Calculated properties

According to PBE0-D3(BJ), gaseous [BMe2F]2 has a B-C distance (centre to ligand) of 1.560 Å, a B-F distance (centre to ligand) of 1.345 Å, an intrinsic atomic orbital charge on the central B of 0.63 e, a Bader charge on the central B of 2.17 e and a distance between the two central atoms of 3.413 Å.
At the ωB97X-D3(BJ) level, an intermediate formed when Ni(CH2CHCH2)2 undergoes gas-phase ligand exchange with BH3 to yield NiH(CH2CHCH2) and BH2CH2CHCH2 (singlet spin state, old bonds retained alongside the new) shows a B-C distance (bond that the reaction forms) of 1.63 Å and a B-C Mayer bond order (bond that the reaction forms) of 1.00.
According to PBE0-D3(BJ), gaseous BMe2(NSi2H6) (NSi2H6: disilylamido) has a B-C distance (centre to ligand) of 1.577 Å, a B-N distance (centre to ligand) of 1.434 Å, an intrinsic atomic orbital charge on the central B of 0.37 e and a Bader charge on the central B of 2.08 e.
According to PBE0-D3(BJ), gaseous BMe2(OiPr) has a B-C distance (centre to ligand) of 1.570 Å, a B-O distance (centre to ligand) of 1.358 Å, an intrinsic atomic orbital charge on the central B of 0.47 e and a Bader charge on the central B of 2.12 e.
According to ωB97X-D3(BJ), gaseous BMe2(NHMe) (name: dimethyl(methylamino)borane) has a B-C distance (center to ligand) of 1.590 Å, a B-N distance of 1.404 Å, a C-B-C angle of 121 degrees, a smallest C-B-N angle of 119 degrees and a largest C-B-N angle of 121 degrees.
According to ωB97X-D3(BJ), gaseous BMe2(NH3) (name: amminedimethylboron) has a B-C distance (center to ligand) of 1.596 Å, a B-N distance of 1.640 Å, a C-B-C angle of 120 degrees and a C-B-N angle of 108 degrees.
At the ωB97X-D3(BJ) level, the post-reaction complex for the gas-phase ligand metathesis Al(CH3)3 + BH3 → AlH(CH3)2 + BH2CH3 (multiplicity = 1) shows a B-C distance (bond that the reaction forms) of 1.60 Å and a B-C Mayer bond order (bond that the reaction forms) of 1.18.
According to ωB97X-D3(BJ), the post-reaction complex for the gas-phase ligand metathesis Al(C2H5)3 + BH3 → AlH(C2H5)2 + BH2CH2CH3 (multiplicity = 1) has a B-C distance (bond that the reaction forms) of 1.60 Å and a B-C Mayer bond order (bond that the reaction forms) of 1.11.
According to ωB97X-D3(BJ), gaseous BEtCl2⁻ (doublet, anion of: dichloro(ethyl)borane) (remark: the ion is at best metastable) has a B-C distance (center to ligand) of 1.601 Å, a B-Cl distance (center to ligand) of 1.879 Å, a C-B-Cl angle of 113 degrees and a Cl-B-Cl angle of 111 degrees.
At the ωB97X-D3(BJ) level, gaseous B(CF3)2 (name: bis(trifluoromethyl)boron) shows a B-C distance (center to ligand) of 1.601 Å and a C-B-C angle of 124 degrees.
According to ωB97X-D3(BJ), an intermediate of the gas-phase ligand exchange Al(C2H5)3 + BH3 → AlH(C2H5)2 + BH2CH2CH3 (singlet, with both the old and the new bonds) has a B-C distance (bond that the reaction forms) of 1.69 Å and a B-C Mayer bond order (bond that the reaction forms) of 0.77.
According to ωB97X-D3(BJ), the post-reaction complex for the gas-phase ligand metathesis B(CH3)3 + AlH3 → BH(CH3)2 + AlH2(CH3) (multiplicity = 1) has a B-C distance (bond that the reaction breaks) of 3.52 Å, a B-C Mayer bond order (bond that the reaction breaks) of 0.00, a Al-H distance (bond that the reaction breaks) of 1.73 Å, a Al-H Mayer bond order (bond that the reaction breaks) of 0.46, a B-H distance (bond that the reaction forms) of 1.32 Å and a B-H Mayer bond order (bond that the reaction forms) of 0.48.
According to PBE0-D3(BJ), gaseous [B(iBu)3]2 has a B-C distance (centre to ligand) of 1.575 Å, an intrinsic atomic orbital charge on the central B of 0.34 e, a Bader charge on the central B of 1.98 e and a distance between the two central atoms of 4.140 Å.
At the PBE0-D3(BJ) level, gaseous B(CH2tBu)Cl2 shows a B-C distance (centre to ligand) of 1.558 Å, a B-Cl distance (centre to ligand) of 1.753 Å, an intrinsic atomic orbital charge on the central B of 0.23 e and a Bader charge on the central B of 2.02 e.
At the ωB97X-D3(BJ) level, gaseous BMe3(NH3) (name: amminetrimethylboron) shows a B-C distance (center to ligand) of 1.622 Å, a B-N distance of 1.695 Å, a C-B-C angle of 114 degrees and a C-B-N angle of 104 degrees.
According to ωB97X-D3(BJ), gaseous BMe2(OH2)⁺ (singlet, cation of: aquadimethylboron) has a B-C distance (center to ligand) of 1.538 Å, a B-O distance of 1.499 Å, a C-B-C angle of 133 degrees and a C-B-O angle of 114 degrees.